[PBEsol] monoclinic SnSi2Ge3 (No. 8), (010) facet, 4.0 Å film, hydrogen-capped: surface energy γ relative to the bulk crystal and gas-phase H2 = 0.288 J/m²
[PET-OMat-S (machine-learned potential)] orthorhombic ordered Si0.5Ge0.5 (No. 44), (100) facet, 7.9 Å film, hydrogen-capped: surface energy γ relative to the bulk crystal and gas-phase H2 = 0.167 J/m²
[PBE] rhombohedral ordered Si0.5Ge0.25Sn0.25 (No. 160), (11-20) facet, 6.2 Å film, hydrogen-capped (remark: doubtful: the reference from which the result counts may be unsound): surface energy γ relative to the bulk crystal and gas-phase H2 = 0.145 J/m²
[rSCAN] BC8 Ge, (110) facet, 4.9 Å film, hydrogen-capped (remark: doubtful: it includes the strain energy of another functional's geometry): surface energy γ relative to the bulk crystal and gas-phase H2 = 0.276 J/m²